With an optimally tuned hybrid (PBE-based, with a spin-orbit correction), we obtain for calcite-type InBO3 [R-3c] a calculated energy difference ΔE<sub>g</sub> between the smallest direct and fundamental band gaps using the optimally tuned (OT) hybrid of 0.49 eV. With an optimally tuned hybrid (PBE-based, with a spin-orbit correction), we obtain for Sr3Y4O9 [R32] a calculated energy difference ΔE<sub>g</sub> between the smallest direct and fundamental band gaps using the optimally tuned (OT) hybrid of 0.00 eV. With an optimally tuned hybrid (PBE-based, with a spin-orbit correction), we obtain for KNbO(P2O7) [P21/c] a calculated energy difference ΔE<sub>g</sub> between the smallest direct and fundamental band gaps using the optimally tuned (OT) hybrid of 0.00 eV. With an optimally tuned hybrid (PBE-based, with a spin-orbit correction), we obtain for gallium mononitride a calculated energy difference ΔE<sub>g</sub> between the smallest direct and fundamental band gaps using the optimally tuned (OT) hybrid of 0.00 eV.